Simulation summary

monoclinic zirconium dioxide, strontium substituting for zirconium (SrZr), charge -1, spin 1/2, about C1 symmetry, nucleus: Zr with 7 O at 2.05 to 2.26 Å, 6.83 Å from the atom with the most spin by DD-PBE0 on HSE06 geometries (remark: this charge is never the stable one; the isotropic part lacks core polarization) -> anisotropic component (A∥ − A_iso)/2 of the ⁹¹Zr hyperfine tensor -0.26 MHz